Crystal & Symmetry & System & Theory & Result \\
\hline
Mn$_2$ScO$_6$ & No. 162 & - & r²SCAN+U & N(E$_F$) 0.80 per eV per atom \\
Ca$_7$Pd$_2$Ag$_2$ & No. 44 & - & r²SCAN & ħω_p 3.22 eV; √⟨v_F²⟩ 4.91 ×10⁵ m/s; λ × ρ$_0$ 24.7 ×10⁻¹⁶ Ω m²; min. plasma freq. 3.11 eV; maximum plasma energy ħω_p 3.41 eV; resistivity scaling figure of merit ρλ for the best axis 23.1 ×10⁻¹⁶ Ω m² \\
TaNb$_3$Se$_2$ & No. 12 & - & r²SCAN & Fermi-level density of states g(E$_F$) in the presence of SOC 0.49 per eV per atom \\
KBi(IO$_3$)$_3$(OH) & No. 2 & - & r²SCAN & distance to the convex hull 11 meV atom⁻¹; cohesive energy per atom 3.12 eV per atom; calculated density 5.27 g/cm³; spin-orbit-corrected formation energy per atom -0.719 eV per atom \\
Sr$_4$NiSn$_8$ & No. 25 & 119Sn Mössbauer spectrum & r²SCAN & average Mössbauer isomer shift (IS) referenced to CaSnO$_3$ or SnO$_2$ 2.32 mm/s \\
NbCo4Ir & F-43m & - & r²SCAN & Fermi-level density of states g(E$_F$) in the presence of SOC 0.77 per eV per atom; E$_{coh}$ (SOC) 5.39 eV per atom \\
C5H6AgN3O2 & Fdd2 & - & r²SCAN+rVV10 & C11 118 GPa; C12 22.1 GPa; C13 19.4 GPa; C22 26.5 GPa; C23 7.9 GPa; C33 24.1 GPa \\
BaEu$_2$NiO$_5$ & No. 71 & - & r²SCAN+U & ρλ product along the least favorable axis 167 ×10⁻¹⁶ Ω m² \\
Na$_2$FeS$_2$ & No. 72 & - & r²SCAN & average QTAIM atomic volume of Na 9.7 Å^3; average QTAIM atomic volume of Fe 12.4 Å^3; average QTAIM atomic volume of S 34.9 Å^3 \\
RbCdRuBr$_6$ & No. 5 & - & r²SCAN+rVV10 & magnetic moment at the Ru site 0.77 μ_B \\
Tl2PaCl7 & C2/c & - & r²SCAN+rVV10 & average QTAIM atomic volume of Tl 30.2 Å^3; average QTAIM atomic volume of Pa 17.4 Å^3; average QTAIM atomic volume of Cl 27.9 Å^3 \\
La$_2$AuGa & No. 11 & - & r²SCAN & E$_f$ -0.74 eV per atom \\